{"formula": "diamond-cubic Ge", "sg": "Fd-3m", "case": "vacancy of Ge, in its lowest form at each charge", "xc": "DD-r²SCAN", "remark": "the spin is unsure", "transition level above valence band (-1/-2) [eV]": 0.40, "pressure coefficient of the transition level's height above the valence band (-1/-2) [meV/GPa]": -13, "pressure coefficient of the transition level's depth below the conduction band (-1/-2) [meV/GPa]": 61}
{"formula": "Ni adatom on a freestanding 1T-phase HfS₂ monolayer", "xc": "rev-vdW-DF2", "remark": "such values missed their lab check", "transition level above valence band (+1/0) [eV]": 0.08, "transition level below conduction band (+1/0) [eV]": 1.14, "transition level relative to the vacuum level (+1/0) [eV]": -6.44}
{"formula": "ordered Hf₀.₅Zr₀.₅O₂", "sg": "P1̄, No. 2", "case": "W incorporated on the Zr sublattice, ordered phase of the alloy", "xc": "G₀W₀@r²SCAN + r²SCAN relaxation energies", "remark": "spin-orbit coupling matters here, and is left out; less sure for a partly filled d or f shell; a charge may not be stable; the carriers may be the host's own; the host's gap may be too narrow; not converged with the cell's size; not checked against measurements", "transition level above valence band (-1/-2) [eV]": 5.60}
{"formula": "an adatom of O on free-standing monolayer 1T-SnSe2", "xc": "r²SCAN+rVV10+SOC", "remark": "the same atoms are lower as another defect; such values missed their lab check", "transition level above valence band (+2/0) [eV]": -0.28, "transition level below conduction band (+2/0) [eV]": 1.36, "transition level relative to the vacuum level (+2/0) [eV]": -6.58}
{"formula": "pair of adjacent S vacancies in the same plane of a freestanding puckered GeS monolayer", "xc": "rev-vdW-DF2", "remark": "the same atoms are lower as another defect; such values missed their lab check", "transition level above valence band (+1/0) [eV]": 0.30, "transition level below conduction band (+1/0) [eV]": 1.35, "transition level relative to the vacuum level (+1/0) [eV]": -4.85, "transition level above valence band (0/-1) [eV]": 1.51, "transition level below conduction band (0/-1) [eV]": 0.14, "transition level relative to the vacuum level (0/-1) [eV]": -3.64}
{"formula": "baddeleyite (zirconia)", "case": "Ce incorporated on the Zr sublattice", "xc": "DD-RSH-CAM", "remark": "less sure for a partly filled d or f shell; a charge may not be stable; not checked against measurements", "transition level above valence band (-1/-2) [eV]": 6.21, "transition level below conduction band (-1/-2) [eV]": 0.08}
{"formula": "gallium phosphide (GaP)", "case": "Ti incorporated on the Ga sublattice", "xc": "DD-RSH-CAM", "remark": "less sure for a partly filled d or f shell; this method missed its lab check", "transition level above valence band (+1/0) [eV]": 0.53, "transition level below conduction band (+1/0) [eV]": 1.78, "transition level above valence band (0/-1) [eV]": 1.62, "transition level below conduction band (0/-1) [eV]": 0.69, "experiment": "GaP (F-43m): defect level above the valence band 1 eV (for Ti, donor, Ti3+/Ti4+, Ga site, capacitance spectroscopy), defect level above the valence band 1 eV (for Ti, donor, substitutional, DLTS and DLOS), defect level below the conduction band 0.5 eV (for Ti, acceptor)"}
{"formula": "rutile SnO2", "sg": "P42/mnm", "case": "Sb on Sn's site", "xc": "DD-RSH-CAM + a hydrogenic model with r²SCAN's band mass", "remark": "the host's gap may be too wide; this method missed its lab check", "transition level above valence band (+1/0) [eV]": 4.12, "transition level below conduction band (+1/0) [eV]": 0.03, "experiment": "SnO2 (P42/mnm): defect level below the conduction band 35 meV (for Sb, donor); SnO2 (rutile, P42/mnm): defect level below the conduction band 0.034 eV (for Sb, donor, donor density 9.2e15 cm-3)"}
{"formula": "B-niobium pentoxide", "sg": "C2/c, No. 15", "case": "interstitial As", "xc": "DD-RSH-CAM", "remark": "a lower state may be missing; this method missed its lab check", "transition level above valence band (+3/+2) [eV]": 4.22, "transition level below conduction band (+3/+2) [eV]": 0.75, "transition level above valence band (+2/-1) [eV]": 4.23, "transition level below conduction band (+2/-1) [eV]": 0.74}
{"formula": "ferroelectric LiNbO3", "sg": "R3c", "case": "P on O's site", "xc": "DD-RSH-CAM", "remark": "an unsure finite-size correction; this method missed its lab check", "transition level above valence band (+5/+3) [eV]": 3.91, "transition level below conduction band (+5/+3) [eV]": 2.38}
{"formula": "single K atom adsorbed on a suspended h-BN monolayer", "xc": "r²SCAN+rVV10+SOC", "remark": "such values missed their lab check", "transition level above valence band (+1/0) [eV]": 2.81, "transition level relative to the vacuum level (+1/0) [eV]": -3.23}
{"formula": "boron carbide (B₄C)", "sg": "Cm, No. 8", "case": "interstitial Ti", "xc": "hybrid DFT (HSE06)", "remark": "a lower state may be missing; less sure for a partly filled d or f shell; the host's gap may be too narrow; this method missed its lab check", "transition level above valence band (+3/+2) [eV]": 0.48, "transition level below conduction band (+3/+2) [eV]": 3.32, "transition level above valence band (+2/+1) [eV]": 1.28, "transition level below conduction band (+2/+1) [eV]": 2.51, "transition level above valence band (+1/0) [eV]": 1.94, "transition level below conduction band (+1/0) [eV]": 1.86}
{"formula": "zinc-blende AlAs", "sg": "F-43m", "case": "P on Al's site", "xc": "hybrid DFT (HSE06)", "transition level above valence band (+2/+1) [eV]": 0.83, "transition level below conduction band (+2/+1) [eV]": 1.25, "transition level above valence band (+1/0) [eV]": 1.24, "transition level below conduction band (+1/0) [eV]": 0.85, "transition level above valence band (0/-1) [eV]": 1.95, "transition level below conduction band (0/-1) [eV]": 0.14}
{"formula": "silicon (Si)", "case": "N at a substitutional site, lowest-energy structure taken separately for each charge", "xc": "DD-r²SCAN", "transition level above valence band (+1/0) [eV]": 0.34, "pressure coefficient of the transition level's height above the valence band (+1/0) [meV/GPa]": 45, "pressure coefficient of the transition level's depth below the conduction band (+1/0) [meV/GPa]": -62, "experiment": "Si (Fd-3m): defect level below the conduction band 45 meV (for N, donor, 1s(A1) ground state)"}
{"formula": "4H-SiC", "sg": "P63mc", "case": "interstitial Ti, in its lowest form at each charge", "xc": "DD-r²SCAN", "remark": "the spin is unsure; not checked against measurements", "transition level above valence band (+1/0) [eV]": 2.91, "pressure coefficient of the transition level's height above the valence band (+1/0) [meV/GPa]": 2, "pressure coefficient of the transition level's depth below the conduction band (+1/0) [meV/GPa]": 1}
{"formula": "cubic yttrium oxide", "sg": "Ia3̄, No. 206", "case": "Se incorporated on the O sublattice", "xc": "hybrid DFT (HSE06)", "remark": "the host's gap may be too narrow", "transition level above valence band (+4/+2) [eV]": 1.14, "transition level below conduction band (+4/+2) [eV]": 4.52, "transition level above valence band (+2/0) [eV]": 1.93, "transition level below conduction band (+2/0) [eV]": 3.72}